{"compound": "amorphous In-Ga-O with In:Ga = 3:1", "system": "O atom (neighbours Ga at 1.85 Å (which has 4 O), In at 2.08 Å (6 O), In at 2.16 Å (6 O)), non-defective cell, melt-quench realization 6", "method": "DFT-r2SCAN", "remark": "not checked against measurements; a learned potential made the glass", "initial-state O 1s core-level binding energy shift relative to the O average in the defect-free film [eV]": 0.00}